Simulation summary

r2SCAN predicts that the (100) facet of ordered In0.8Al0.2P0.2Sb0.8 in Imm2 (slab thickness = 6.7 Å) has an ionization potential (IP) of 5.01 eV.
r²SCAN+D3(BJ) predicts that a 2D form of Sn2HfS6 in P-31m (3-layer stack) has an ionization potential (IP) of 7.01 eV.
r2SCAN gives the (010) surface of BaSr2FeO5 in Immm (5.8 Å film) an ionization potential (IP) of 5.10 eV.
PBEsol predicts that the (001) facet of Pb2SO4F2 in C2/c (slab thickness = 16.4 Å) has an ionization potential (IP) of 5.73 eV.
r²SCAN+SOC gives the (010) facet of Ir2Ca3Ge4 in C2/m (slab thickness = 6.4 Å) an ionization potential (IP) of 3.91 eV.
WC gives the (11-20) facet of ordered In0.5Ga0.5P in R-3m (slab thickness = 4.0 Å) an ionization potential (IP) of 4.74 eV.
TASK predicts that a 2D form of GaRhSe3 in P2_1/m (layer count 1) has an ionization potential (IP) of 5.69 eV.
r2SCAN gives a 2D form of Ga3TeSeS in Cm (2-layer stack) (remark: doubtful) an ionization potential (IP) of 5.17 eV.